Computed values

At the r²SCAN-D4//ωB97X-D3(BJ) level, the gas-phase dissociative electron attachment e⁻ + SiF3(Me-amd) → SiF3⁻ + Me-amd (Me-amd: N,N'-dimethylacetamidinato) (remark: not checked against measurements) shows a minimum energy thermochemically required for the reaction at 0 K of 2.25 eV. According to ωB97M-V//ωB97X-D3(BJ), the formation of the loosely bound complex CH₂FCHF⁻ and a free H atom by DEA to CH₂FCH₂F in the gas phase (parent molecule: 1,2-difluoroethane) (remark: not checked against measurements) has a minimum energy thermochemically required for the reaction at 0 K of 2.08 eV. According to PBE0-D3(BJ)//ωB97X-D3(BJ), the reaction Mn(OH)(CO)₃(g) + e⁻ → Mn(CO)₃(g) + OH⁻(g) (remark: not checked against measurements; the double hybrid and the other functionals disagree) has a minimum energy thermochemically required for the reaction at 0 K of 2.32 eV. According to r²SCAN-D4//ωB97X-D3(BJ), the gas-phase electron-impact dissociative ionization IrF(NH₂) + e⁻ → NH₂⁺ + IrF + 2e⁻ (remark: not checked against measurements; includes a large, rough spin-orbit shift; a ground state's spin is unsure) has a minimum energy thermochemically required for the reaction at 0 K of 14.88 eV. According to CCSD(T)//ωB97X-D3(BJ), dissociative electron attachment to gas-phase GeBr₂I₂ yielding Br⁻ and GeBrI₂ (remark: not checked against measurements) has a minimum energy thermochemically required for the reaction at 0 K of -0.29 eV. At the PBE0-D3(BJ)//ωB97X-D3(BJ) level, the gas-phase dissociative electron attachment e⁻ + Si(NEtMe)(OMe)3 → Si(NEtMe)(OMe)2 + OCH3⁻ (remark: not checked against measurements) shows a minimum energy thermochemically required for the reaction at 0 K of 3.58 eV. According to B2GP-PLYP-D3(BJ)//ωB97X-D3(BJ), the gas-phase dissociative ionization e⁻ + VH → V + H⁺ + 2 e⁻ (remark: not checked against measurements; a ground state's spin is unsure) has a minimum energy thermochemically required for the reaction at 0 K of 15.86 eV. According to CCSD(T)//ωB97X-D3(BJ), the gas-phase ion-pair formation e⁻ + GaMe(SMe) → Ga(SMe)⁺ + CH3⁻ + e⁻ (remark: not checked against measurements) has a minimum energy thermochemically required for the reaction at 0 K of 9.44 eV. At the ωB97M-V//ωB97X-D3(BJ) level, the gas-phase dissociative electron attachment e⁻ + AlMeI → AlI⁻ + CH3 (remark: not checked against measurements) shows a minimum energy thermochemically required for the reaction at 0 K of 1.05 eV. At the ωB97M-V//ωB97X-D3(BJ) level, the gas-phase dissociative ionization e⁻ + HfMeF → HfMe⁺ + F + 2 e⁻ (remark: not checked against measurements; the spin-orbit correction may lower a closed shell slightly too much; spin-contaminated) shows a minimum energy thermochemically required for the reaction at 0 K of 13.18 eV. At the B2GP-PLYP-D3(BJ)//ωB97X-D3(BJ) level, the gas-phase dissociative ionization e⁻ + GeCl3(NC4H8) → GeCl2(NC4H8) + Cl⁺ + 2 e⁻ (ligand: pyrrolidino) (remark: not checked against measurements) shows a minimum energy thermochemically required for the reaction at 0 K of 16.68 eV. According to CCSD(T)//ωB97X-D3(BJ), the reaction GeH₂(GeH₃)(g) + e⁻ → GeH₂(g) + GeH₃⁻(g) (remark: not checked against measurements) has a minimum energy thermochemically required for the reaction at 0 K of 0.30 eV. At the B2GP-PLYP-D3(BJ)//ωB97X-D3(BJ) level, electron-impact ion-pair formation from gas-phase SO₂H₂ giving S(O)H₂⁺ and O⁻ (remark: not checked against measurements) shows a minimum energy thermochemically required for the reaction at 0 K of 12.97 eV. At the r²SCAN-D4//ωB97X-D3(BJ) level, ZrH⁻ formation by electron attachment to gas-phase ZrHCl with loss of a neutral chlorine atom (remark: not checked against measurements) shows a minimum energy thermochemically required for the reaction at 0 K of 4.56 eV. According to PBE0-D3(BJ)//ωB97X-D3(BJ), the gas-phase ion-pair formation e⁻ + MoCl(PMe3) → MoCl⁻ + PMe3⁺ + e⁻ (remark: not checked against measurements; a ground state's spin is unsure) has a minimum energy thermochemically required for the reaction at 0 K of 8.19 eV. At the CCSD(T)//ωB97X-D3(BJ) level, the gas-phase dissociative ionization e⁻ + GeOF2 → GeOF + F⁺ + 2 e⁻ (remark: not checked against measurements) shows a minimum energy thermochemically required for the reaction at 0 K of 21.99 eV.